Simulation summary

According to hybrid DFT (HSE06), a Ge dangling bond (backed by two Ge and one Si) with added H near the interface of SiO2 on relaxed Si0.25Ge0.75(001) (at a depth of 0.5 Å in the Si₀.₂₅Ge₀.₇₅ from interface 2) (remark: one site in one model; shallow levels aren't counted; a lower structure may be missing) has a stable charge across the gap of Si0.25Ge0.75 of 0.00 e.